Ga2Si3O7 (space group Cmc21, orthorhombic); r²SCAN+rVV10; D_calc 3.40 g/cm^3; decomposition energy (negative if stable) 147 meV atom⁻¹; cohesive energy per atom 5.81 eV atom⁻¹
K4HgAs2 (space group R-3m, rhombohedral); r2SCAN; D_calc 3.16 g/cm^3; decomposition energy (negative if stable) -85 meV atom⁻¹; cohesive energy per atom 1.94 eV atom⁻¹
Mg2InB3 (space group R-3m); r2SCAN; D_calc 4.18 g/cm^3; decomposition energy (negative if stable) 32 meV atom⁻¹; cohesive energy per atom 4.19 eV atom⁻¹; density of states at the Fermi level 0.31 per eV per atom
Sr(PF6)F (space group P4212, tetragonal); r2SCAN; D_calc 3.59 g/cm^3; decomposition energy (negative if stable) 29 meV atom⁻¹; cohesive energy per atom 4.56 eV atom⁻¹
NaSi2N3 (space group Cmc21); r2SCAN; D_calc 3.18 g/cm^3; decomposition energy (negative if stable) -132 meV atom⁻¹; cohesive energy per atom 5.35 eV atom⁻¹
RbTl3(TeO3)2 (space group P63/m); r²SCAN+rVV10; D_calc 7.37 g/cm^3; decomposition energy (negative if stable) -6 meV atom⁻¹; cohesive energy per atom 3.68 eV atom⁻¹
B2 RhGa; r2SCAN; D_calc 10.59 g/cm^3; decomposition energy (negative if stable) -59 meV atom⁻¹; cohesive energy per atom 4.87 eV atom⁻¹; density of states at the Fermi level 0.30 per eV per atom
Tl2Ag2SiSe4 (space group Ibam, orthorhombic); r2SCAN; D_calc 6.73 g/cm^3; decomposition energy (negative if stable) -4 meV atom⁻¹; cohesive energy per atom 3.18 eV atom⁻¹